Computed values

Task: estimate the HISS result for missing O atom with N added, near the boundary of amorphous La2O3 on amorphous SiO2 (1.8 Å into the amorphous La2O3 from interface 1) (remark: one site in one model; the defect moves or rebonds away from this site; a lower structure may be missing; the passivant doesn't stay bonded at the defect; includes a wider rearrangement of the stack; an unsure charge correction; its depth differs with its charge; not checked against measurements).
Answer: passivation reaction energy (negative if exothermic) exchanging atoms with N2 molecules (Fermi level at mid-gap of amorphous La2O3) 2.19 eV and passivation reaction energy (negative if exothermic) from NH3, releasing 3/2 H2 (Fermi level at mid-gap of amorphous La2O3) 3.41 eV

Q: What does DFT-HSE06 give for a V_O–N pair near the SiO2/GaN(1-100) heterointerface (0.7 Å into the amorphous SiO2 from interface 1) (remark: one site in one model; includes a wider rearrangement of the stack; not checked against measurements)?
A: The passivation reaction energy (negative if exothermic) exchanging atoms with N2 molecules (Fermi level at mid-gap of GaN) is 0.52 eV and the passivation reaction energy (negative if exothermic) from NH3, releasing 3/2 H2 (Fermi level at mid-gap of GaN) is 1.63 eV.